transition-state theory on optB88-vdW//r²SCAN+rVV10 predicts that diethylzinc adsorbed on a full inhibitor layer of (dimethylamino)trimethylsilane (bound by SiMe3(NMe2) + H* → SiC3H9* + C2H7N; 2.5 per nm²) on a-HfO2 (6.7 OH/nm²) (1.19 nm² surface unit cell, gas-phase pressure of 10 Pa) (remark: not checked against measurements; one patch of a glass that a learned potential made; with estimated vibrations) has a log10 of the equilibrium fractional coverage by the intact molecule, ignoring reactions (250 °C) of -6.9.

transition-state theory on r²SCAN+rVV10 gives Mo(CO)6 adsorbed on a full inhibitor layer of CF3COOH (bound by CF3COOH → C2O2F3* + ½ H2; 5.6 per nm²) on bare TiN(100) (1.78 nm² cell, gas at 10 Pa) (remark: not checked against measurements; with estimated vibrations) a log10 of the equilibrium fractional coverage by the intact molecule, ignoring reactions (250 °C) of -9.9.